Crystal	Space group	System	Functional	Result
Ti4SbN2S	P-6m2	neutral N vacancy (V_N), 32 atoms per supercell, pure elements as reference	PET-OMat-S (machine-learned potential)	formation energy E_f 3.67 eV
Ag2GeSTe2 (010)	Cmc2_1	10.9 Å thick film	r2SCAN	CBM depth below vacuum 4.68 eV